Formula; System; Functional; Remark; Result
bare Mo(110); "reaction AlCl3 → AlCl* + Cl* + Cl* at a full inhibitor layer of (dimethylamino)trimethylsilane (bound by SiMe3(NMe2) → SiC5H14N* + ½ H2; 2.0 per nm²), 1.54 nm² cell"; r2SCAN+rVV10; the inhibitors move aside, over an unknown barrier; "q_Bader of the reacting Al atom at the transition state 1.59 e; q_Bader of the reacting Cl atom at the transition state -0.74 e"
a-SiO₂ (F coverage: 4.1 nm⁻²); reaction F* + MoOCl4 → Cl* + MoOFCl3, in-plane cell area 1.45 nm², pressure of the gas 10 Pa; transition-state theory on r2SCAN+rVV10; "this method missed its lab check on sticking probabilities; a higher saddle may lie on the way; one patch of a glass that a learned potential made; the slab has a lower form"; "base-10 logarithm of the per-site net rate in s⁻¹ at 150 °C, assuming no competing reactions -8.7; base-10 logarithm of the per-site net rate in s⁻¹ at 250 °C, assuming no competing reactions -7.2; base-10 logarithm of the per-site net rate in s⁻¹ at 350 °C, assuming no competing reactions -6.2; base-10 logarithm of the per-site net rate in s⁻¹ at 450 °C, assuming no competing reactions -5.5"
bare Cu(100); "reaction Ru(EtCp)2 → C14H17Ru* + H* (by C-H scission; Ru(EtCp)2 = bis(ethylcyclopentadienyl)ruthenium) at a full inhibitor layer of butanethiol (bound by BuSH → C4H9S* + ½ H2; 5.9 per nm²), less one molecule per cell,, 1.01 nm² cell, gas at 10 Pa"; transition-state theory on r2SCAN+rVV10; "not checked against measurements; a higher saddle may lie on the way; crowded by its periodic images; the reference layer relaxed to a lower form; with estimated vibrations"; "Arrhenius activation energy Ea with the adsorbed state as initial state, T = 250 °C 2.43 eV; log10(A / s⁻¹) for the reaction from the adsorbed state at 250 °C 13.7; log10 of the surface reaction rate constant relative to the adsorbed state, k in s⁻¹, T = 250 °C -9.7"
clean TiN (100) facet; "MoCl5 adsorbed on a full inhibitor layer of iodoethane (bound by EtI → C2H5* + I*; 1.7 per nm²), less one molecule per cell,, 1.78 nm² of surface per supercell"; rev-vdW-DF2//r2SCAN+rVV10; "not checked against measurements; its electronic state is in doubt; the inhibitors move aside, over an unknown barrier"; molecular E_ads, negative for exothermic adsorption -5.44 eV
Ru(0001) surface covered by disordered RuO₂ with 3.8 OH/nm² (Ru native-oxide model); "reaction O-H* + Ru(EtCp)2 → O-Ru(EtCp)* + EtCpH (Ru(EtCp)2 = bis(ethylcyclopentadienyl)ruthenium) at a full inhibitor layer of pyridine (bound by pyridine → pyridine*; 1.9 per nm²), 1.57 nm² of surface per supercell"; optB88-vdW//r2SCAN+rVV10; "not checked against measurements; an unconfirmed saddle; its electronic state is in doubt; one patch of a glass that a learned potential made; the reference layer relaxed to a lower form"; "apparent activation energy relative to the separated reactants 0.42 eV; ETS − EIS, with the adsorbed state as initial state (IS) 1.81 eV; shift of the transition-state energy by the inhibitor, inhibited less uninhibited surface, each at its best site 0.32 eV"
amorphous MoO₃ with an OH density of 4.1 nm⁻², as a model of native Mo oxide; "reaction O-[C6H11]* + Hf(NMe2)4 → O-Hf(NMe2)3* + [C6H11]NMe2 (Hf(NMe2)4 = tetrakis(dimethylamido)hafnium) at a full inhibitor layer of 3-hexyne (bound by hexyne + H* → C6H11*; 2.7 per nm²), in-plane cell area 1.46 nm², pressure of the gas 10 Pa"; transition-state theory on HSE06-D3(BJ)//r2SCAN+rVV10; "not checked against measurements; a higher saddle may lie on the way; a structure isn't fully relaxed; from a constrained structure, not a true saddle; its electronic state is in doubt; one patch of a glass that a learned potential made; other bonds change too; the true top may be higher; with estimated vibrations"; base-10 logarithm of the reactive sticking coefficient, 250 °C 0.0
hydroxylated (1̄11) surface of monoclinic HfO₂ with terminal and bridging OH coverages of 2.3 and 2.3 nm⁻², respectively; reaction O-H* + MoCl5 → O-MoCl4* + HCl (with that O pulled off the surface), 1.31 nm² of surface per supercell; HSE06-D3(BJ)//r2SCAN+rVV10; "r2SCAN+rVV10 missed its lab check on barriers; a lower path may exist; includes a rearrangement of the surface; other bonds change too"; ETS − EIS, with the adsorbed state as initial state (IS) 1.38 eV
a-Al₂O₃ (F coverage: 7.2 nm⁻²); "tetrakis(dimethylamido)hafnium adsorbed on a full inhibitor layer of aniline (bound by aniline → aniline*; 0.9 per nm²), in-plane cell area 1.11 nm², pressure of the gas 10 Pa"; transition-state theory on rev-vdW-DF2//r2SCAN+rVV10; "not checked against measurements; one patch of a glass that a learned potential made; the slab has a lower form; with estimated vibrations"; log10 of the equilibrium site occupancy (fraction of sites) by the intact molecule at 250 °C, neglecting reactions -5.8